DD-RSH-CAM run on bromellite (beryllia), bismuth substitutional on beryllium (Bi(Be)) finished: PL FWHM (300 K, hole capture, initial charge 0) = 0.89 eV
HSE06 run on monoclinic zirconium dioxide (P2₁/c), magnesium–hydrogen complex (Mg(Zr)–Hᵢ), charge 0, spin 1/2, about C1 symmetry, nucleus: Zr with 7 O at 2.08 to 2.19 Å, 2.08 Å from the atom with the most spin (remark: this charge is never the stable one; the isotropic part lacks core polarization) finished: anisotropic component (A∥ − A_iso)/2 of the ⁹¹Zr hyperfine tensor = -0.59 MHz
HSE06-D3(BJ)//r2SCAN+rVV10 run on hydroxylated β-Ga2O3(010), with 5.8 terminal OH and 5.8 bridging OH per nm², etch step HBr(g) → Br (on 1 Ga) + H (on 1 OH) (HBr splitting its H-Br bond, starting over Ga and O), 1.37 nm² cell (remark: not checked against measurements) finished: E_ads = E(surface + reactant) − E(surface) − E(reactant) = -0.40 eV
r²SCAN run on cubic rhodium metal (Rh) (Fm3̄m), Ti_Rh + C_i defect complex, cell with 108 lattice sites, defect–defect distance 4.27 Å, 1 bridging host atom, C 6-fold coordinated to Rh finished: change in relaxation volume upon pair formation = -0.3 Å^3, greatest distance moved by a host atom = 0.11 Å, Bader charge on Ti = 1.53 e, shortest Ti-Rh interatomic distance = 2.63 Å, off-centre shift of titanium relative to its lattice site = 0.02 Å, Bader charge on C = -0.56 e